{"formula": "monoclinic Pd7 Se1 Te8", "sg": "Cm, No. 8", "case": "far pair", "xc": "HSE06", "remark": "doubtful: it includes the strain energy of another functional's geometry", "pair binding energy (negative = bound) [eV]": 0.032}
{"formula": "kesterite Ag2ZnGeSe4", "case": "Ga-for-Ge substitution, 1 in 5", "xc": "vdW-DF-cx", "remark": "doubtful: it includes the strain energy of another functional's geometry", "substitutional energy [eV]": -0.4}
{"formula": "diamond cubic Si", "sg": "Fd-3m", "case": "(311) surface, 6.6 Å film, hydrogen-capped", "xc": "r2SCAN", "electron affinity [eV]": 3.3}
{"formula": "monoclinic Ag1 Ga1 O1 S1", "sg": "P21/c, No. 14", "xc": "HSE06", "ΔHf [eV/atom]": -1.0}
{"formula": "tetragonal Fe2 Mn5 Ni3 (110)", "sg": "P4/mmm, No. 123", "case": "4.0 Å film", "xc": "HSE06", "calculated energy band gap [eV]": 0.0}
{"formula": "tetragonal Ga9 In2 Mg1", "sg": "P4/mmm, No. 123", "case": "Pb-for-In substitution, 1 in 8", "xc": "LDA", "N(E) within ~0.4 eV of EF [states/eV per atom]": 0.384}
{"formula": "AgAuCl4", "sg": "C2/c", "xc": "HISS+SOC", "calculated Eg (direct) [eV]": 2.824}
{"formula": "Cd11CuZn2S2Te12", "sg": "P1", "xc": "HSE06", "calculated width of the largest electronic gap close to EF [eV]": 1.274, "calculated gap between the highest occupied and lowest unoccupied levels [eV]": 0.000}
{"formula": "NbWS2Se2", "sg": "C2/m", "xc": "r²SCAN+D3(BJ)", "length of lattice vector a [Å]": 25.83, "b-axis length [Å]": 3.318, "unit-cell edge length c [Å]": 5.741, "ρ [g/cm3]": 6.865, "average nearest-neighbor distance ⟨dNN⟩ [Å]": 2.456, "∠(a, c) of the conventional cell [deg]": 101.2}
{"formula": "tetragonal Au4 Ge3 Sr2 Zn1", "sg": "P-4m2, No. 115", "case": "neutral missing Au atom (site 2 of 3), 30-atom cell", "xc": "r²SCAN+D3(BJ)-ATM", "N(E) within ~0.4 eV of EF [states/eV per atom]": 0.405}
{"formula": "monoclinic Br4 K2 Sn1 (001)", "sg": "C2/m, No. 12", "case": "15.7 Å film", "xc": "PBEsol", "electron affinity [eV]": 2.8}
{"formula": "tetragonal Cu1 Ir2 Zr1", "sg": "P4/mmm, No. 123", "case": "neutral missing Zr atom, 32-atom cell, from the pure elements", "xc": "PBEsol", "E_f [eV]": 5.4}